Calculated properties

Compound	Symmetry	Method	Result
Ba2Au3In2	C2/m	DFT (r2SCAN)	average Bader volume of Ba 29.1 Å^3; average Bader volume of Au 35.5 Å^3; average Bader volume of In 25.5 Å^3
cubic ordered Sr₀.₅Ca₀.₅Al₂	F4̄3m, #216	DFT (r2SCAN)	average Bader volume of Sr 19.2 Å^3; average Bader volume of Ca 15.0 Å^3; average Bader volume of Al 25.0 Å^3
hexagonal Sc₃AuAl₃Si₂	P6̄2m, #189	DFT (r2SCAN)	average Bader volume of Sc 11.6 Å^3; average Bader volume of Au 33.9 Å^3; average Bader volume of Al 9.5 Å^3; average Bader volume of Si 29.7 Å^3
monoclinic AgNpI₆	C2/m, #12	r2SCAN+rVV10	average Bader volume of Ag 20.1 Å^3; average Bader volume of Np 21.0 Å^3; average Bader volume of I 45.7 Å^3
Ac(HSO4)3	P63	DFT (r2SCAN)	average Bader volume of Ac 20.8 Å^3; average Bader volume of H 2.0 Å^3; average Bader volume of S 3.6 Å^3; average Bader volume of O 16.6 Å^3
trigonal Ti₆Nb₂Mo	P3̄m1, #164	DFT (r2SCAN)	average Bader volume of Ti 13.4 Å^3; average Bader volume of Nb 23.0 Å^3; average Bader volume of Mo 28.1 Å^3
orthorhombic Zr₄PdAu	Cmmm, #65	DFT (r2SCAN)	average Bader volume of Zr 18.0 Å^3; average Bader volume of Pd 23.1 Å^3; average Bader volume of Au 25.5 Å^3
monoclinic RaCrTeO₆	C2, #5	DFT (r2SCAN)	average Bader volume of Ra 29.8 Å^3; average Bader volume of Cr 6.9 Å^3; average Bader volume of Te 8.8 Å^3; average Bader volume of O 15.2 Å^3
sarcopside Fe3(PO4)2	P21/c	r2SCAN+U	average Bader volume of Fe 10.4 Å^3; average Bader volume of P 2.8 Å^3; average Bader volume of O 14.4 Å^3
tetragonal CaRu₄B₄	P4₂/nmc, #137	DFT (r2SCAN)	average Bader volume of Ca 11.4 Å^3; average Bader volume of Ru 14.9 Å^3; average Bader volume of B 8.2 Å^3
tetragonal Cs₃CdBr₅	I4/mcm, #140	r2SCAN+rVV10	average Bader volume of Cs 38.6 Å^3; average Bader volume of Cd 20.8 Å^3; average Bader volume of Br 42.9 Å^3
Sc5IrPt2	Pbam	DFT (r2SCAN)	average Bader volume of Sc 11.4 Å^3; average Bader volume of Ir 34.2 Å^3; average Bader volume of Pt 31.8 Å^3
rhombohedral FrNpBr₆	R3̄m, #166	r2SCAN+U	average Bader volume of Fr 45.2 Å^3; average Bader volume of Np 18.5 Å^3; average Bader volume of Br 42.1 Å^3
Ca5Ga2Sb	I4/mcm	DFT (r2SCAN)	average Bader volume of Ca 17.3 Å^3; average Bader volume of Ga 43.5 Å^3; average Bader volume of Sb 60.8 Å^3
orthorhombic Sc₅Pd₆Ga	Immm, #71	DFT (r2SCAN)	average Bader volume of Sc 10.6 Å^3; average Bader volume of Pd 23.0 Å^3; average Bader volume of Ga 16.2 Å^3
tetragonal ZrTi₂InC	P4/mmm, #123	DFT (r2SCAN)	average Bader volume of Zr 15.0 Å^3; average Bader volume of Ti 12.0 Å^3; average Bader volume of In 29.1 Å^3; average Bader volume of C 14.8 Å^3